Q: What does PBEsol ΔSCF on r²SCAN geometries give for the (Al_{Ge} + F_{i}) complex in diamond-cubic germanium [Fd-3m] (at the measured lattice, charge 0, atom: Al with 1 F at 1.74 Å and 3 Ge at 2.41 to 2.42 Å, part of the defect) (remark: such values missed their lab check, which had only other elements; one k-point can split like atoms by about 0.3 eV)?
A: The Al 2p core-level binding energy shift relative to substitutional Al on the Ge site in charge state -1 is 0.82 eV.